Computed values

Within Buckingham (force field), TiO$_2$ (titanium dioxide) (space group No. 152) ([0001] axis strained uniaxially by -0.75%) is found to have a strain energy of 0.081 meV/atom and a uniaxial normal stress (compression negative) of -0.163 GPa.